First-principles data

Within DFT-PBEsol, TaNiSi2 (space group I4/mmm) (at 7.5 GPa) is found to have a density of electronic states g(E) within roughly 0.2 eV on either side of the Fermi level of 0.715 states/eV per atom and an average Fermi velocity of 3.106 10⁵ m/s.
tetrataenite (FeNi) was studied in DFT-PBE, where its density of electronic states g(E) within roughly 0.2 eV on either side of the Fermi level equals 0.638 states/eV per atom, its average Fermi velocity equals 4.693 10⁵ m/s, its spin polarization around the Fermi energy equals -45.27 %, its highest spin moment of any atom equals 2.642 μ_B and its energy relative to the CuPt-type phase equals -70.98 meV per atom. Measurements on Fe0.5Ni0.5 (alloy, Fm-3m) find an ordered moment of 2.6 μB (for Fe, neutron diffraction and magnetometry).
AgCuAl (space group Imm2) (at 1.5 GPa) was studied in PBEsol+D3(BJ)+SOC, where its density of electronic states g(E) within roughly 0.2 eV on either side of the Fermi level equals 0.222 states/eV per atom and its average Fermi velocity equals 10.96 10⁵ m/s.
Co2GeSi2 (space group I4/mmm, No. 139) was studied in DFT-r2SCAN, where its density of electronic states g(E) within roughly 0.2 eV on either side of the Fermi level equals 0.627 states/eV per atom.
LiNb2O6Sc (space group P4/mmm, No. 123) was studied in PW91, where its density of electronic states g(E) within roughly 0.2 eV on either side of the Fermi level equals 0.532 states/eV per atom.
CGeSiSn (space group R3m, No. 160) (-1% uniaxial strain along [0001]) was studied in rSCAN, where its density of electronic states g(E) within roughly 0.2 eV on either side of the Fermi level equals 0.022 states/eV per atom.
Within PBE+D3(BJ), AlGaNSb (space group R3m, No. 160) (at 4 GPa) (remark: doubtful: the k-mesh, or the interpolation on it, may be too coarse) is found to have a density of electronic states g(E) within roughly 0.2 eV on either side of the Fermi level of 0.242 states/eV per atom and an average Fermi velocity of 8.951 10⁵ m/s.
A freestanding sheet of In6SSe2Te6 was studied in DFT-PBE, where its density of electronic states g(E) within roughly 0.2 eV on either side of the Fermi level equals 0.356 states/eV per atom.
Au6HgSn (space group R-3m) was studied in DFT-PBEsol, where its density of electronic states g(E) within roughly 0.2 eV on either side of the Fermi level equals 0.281 states/eV per atom.
HgLiMg2 (space group Fm-3m, No. 225) was studied in DFT-r2SCAN, where its density of electronic states g(E) within roughly 0.2 eV on either side of the Fermi level equals 0.240 states/eV per atom and its average Fermi velocity equals 11.65 10⁵ m/s.
Cu2CoSn (space group Fm-3m) was studied in rSCAN (remark: not the ground state), where its density of electronic states g(E) within roughly 0.2 eV on either side of the Fermi level equals 0.869 states/eV per atom, its average Fermi velocity equals 3.251 10⁵ m/s, its spin polarization around the Fermi energy equals -67.99 % and its highest spin moment of any atom equals 1.460 μ_B.
delta′-niobium nitride (+1% biaxial strain in the (0001) plane) was studied in rSCAN, where its density of electronic states g(E) within roughly 0.2 eV on either side of the Fermi level equals 0.201 states/eV per atom, its average Fermi velocity equals 4.472 10⁵ m/s, its energy difference ΔE with respect to the unstrained lattice equals 4.672 meV per atom and its mean biaxial stress (tension positive) equals 7.036 GPa.